First-principles data

Crystal	Symmetry	System	Functional	Remark	Result
Ca2ZnO3 (calcium zinc oxide)	Immm	-	LDA	without LO-TO splitting	maximum zone-center phonon frequency (no LO-TO splitting) 722 cm-1
HfSnSe2Te2	P-3m1	-3.6% uniaxial strain along [0001]	HSE06+D3(BJ)	-	min. optical phonon freq. at Γ (imag. as negative) 35.70 cm-1